Computed values

rhombohedral YLaSeS (11-20) in R3m, no. 160, 16.1 Å thick film | PBEsol | work function: 2.60 eV